DFT results

We ran PBEsol on La substituting for Ti in B2 TiRu in Pm-3m (6.25% La) and found that its density of states within about 0.4 eV of the Fermi level is 0.390 states/eV per atom.
We ran SG4 on Ta substituting for Nb in Zr3NbCu2 in P4/mmm (1 in 4) and found that its density of states within about 0.4 eV of the Fermi level is 1.137 states/eV per atom.
We ran r2SCAN on a Fe atom occupying a Co lattice site (Fe_Co) in Co3 Ga1 Mg2 in R-3m (1 of 12 replaced) and found that its density of states within about 0.4 eV of the Fermi level is 0.458 states/eV per atom, its spin polarisation near the Fermi level is -29.89 %, its net spin moment of the cell is 17.77 μB and its largest spin moment on one atom is 2.632 μB.
We ran r2SCAN on a neutral Pd-on-Al antisite (Pd_Al) in Al1 Cu2 Ga1 Pd2 Zr2 in P-4m2 (32-atom host supercell) and found that its density of states within about 0.4 eV of the Fermi level is 0.459 states/eV per atom.
When a Ca atom occupying a Ta lattice site (Ca_Ta) in N5 Ta4 in I4/m (doped with 6.25% calcium) is calculated with HSE03 (remark: doubtful: the cell isn't fully relaxed), the density of states within about 0.4 eV of the Fermi level is 0.154 states/eV per atom.
We ran HSE06 on a neutral Hg vacancy (v_Hg) in β-quicksilver (32-atom host supercell) and found that its density of states within about 0.4 eV of the Fermi level is 0.195 states/eV per atom.
We ran HSE06 on a P atom occupying a Si lattice site (P_Si) (site 4 of 5) in C8 Mo3 Si5 in R3m (doped with 20% phosphorus) and found that its density of states within about 0.4 eV of the Fermi level is 0.326 states/eV per atom.
We ran HSE12s on a P atom occupying a N lattice site (P_N) (site 1 of 2) in C1 N2 Zr3 in P-6m2 (1 of 12 replaced) (remark: doubtful: the average over energy may be far from the value at the Fermi level itself, and can even change the other way) and found that its density of states within about 0.4 eV of the Fermi level is 0.224 states/eV per atom.